First-principles data

Compound  System  Method  Workfunction [eV]
Mg-Pd-Cu compound MgPd2Cu  film with its surfaces parallel to the (110) planes, about 11 Å thick, with Au for the outermost Cu  GGA-PBEsol  4.5